PBE0-D3(BJ) predicts that the gas-phase reaction ZrI4 + NH3 → ZrI3(NH2) + HI (remark: not checked against measurements) has a reaction entropy at 298 K and 1 bar of 34 J/(mol K).
ωB97X-D3(BJ) gives the gas-phase protolysis SiH(N(CH3)2)3 + HBr → SiHBr(N(CH3)2)2 + HN(CH3)2 a reaction entropy at 298 K and 1 bar of 37.4 J/(mol K) and a zero-point contribution to the reaction enthalpy of 14.2 kJ/mol.
ωB97X-D3(BJ) predicts that the gas-phase reaction Mo(N(CH3)2)4 + cyclo[NHSiH2NHSiH2] → Mo(cyclo[NSiH2NHSiH2])(N(CH3)2)3 + HN(CH3)2 (second reactant: a molecular model of a silazane ring of two Si; surface modeled: silicon nitride) (remark: a structure keeps a stray imaginary mode) has a reaction entropy at 298 K and 1 bar of 17.5 J/(mol K) and a zero-point contribution to the reaction enthalpy of 3.3 kJ/mol.
ωB97X-D3(BJ) predicts that the gas-phase abstraction Mo((CH3)3CN)2Cl2 + CH3 → Mo(CH3C(CH2)(CH3)N)((CH3)3CN)Cl2 + CH4 (remark: a species has a lower, rearranged form) has a reaction entropy at 298 K and 1 bar of 4.6 J/(mol K) and a zero-point contribution to the reaction enthalpy of 0.8 kJ/mol.